Calculated properties

MnB2S4O16 [P21/c] / r2SCAN+U / elastic shear modulus 20.3 GPa / Young's modulus (Y) 52.6 GPa / Poisson ratio 0.29 / ρ_calc 2.71 g/cc / bulk modulus (K) 31.8 GPa / universal anisotropic index 4.5
Sr2PbMnO6 [P21/c] / r2SCAN+U / minimum manganese–oxygen bond distance d_min 1.92 angstrom / minimum lead–oxygen bond distance d_min 2.15 angstrom / minimum strontium–oxygen bond distance d_min 2.50 angstrom
Zn2Y6Sb [Immm] / DFT-r2SCAN / unscreened Drude plasma energy 1.49 eV / minimum unscreened ħω_p over polarizations 1.25 eV / energy of the lowest-lying plasmon 13.06 eV / negative of the ratio of the real to the imaginary part of the permittivity at 633 nm 0.13 / solar absorptivity of the opaque material 45 % / VLT (10 nm film) 34 %
La3Pd2Pt [Cmmm] / DFT-r2SCAN / absorptive part of the interband relative permittivity at 0.5 eV 28 / absorptive part of the interband relative permittivity at 0.75 eV 10 / absorptive part of the interband relative permittivity at 1 eV 6.4 / absorptive part of the interband relative permittivity at 1.25 eV 5.5 / absorptive part of the interband relative permittivity at 1.5 eV 9.6 / absorptive part of the interband relative permittivity at 2 eV 17